Simulation summary

With HSE, we obtain for aluminum-site tantalum (Ta(Al)) in alpha-Al2O3 (No. 167) (net magnetization 3 μB (q = -1), 2 μB (q = -2)) (remark: one vibration describes it poorly; from an extrapolated curve; such values missed their lab check) a SHR in charge state -2, from the geometry of charge state -1 of 52.